Simulation summary

Formula; Symmetry; System; Theory; Compression modulus [GPa]
YZr2Se; P4/nmm; spin polarization neglected; DFT (r2SCAN); 80
AlRuO4; P2/c; -; DFT (r2SCAN); 234
Mg4BeSi5F30; R-3; -; DFT (r2SCAN); 41
Mg6HgO8; Fm-3m; -; DFT (r2SCAN); 135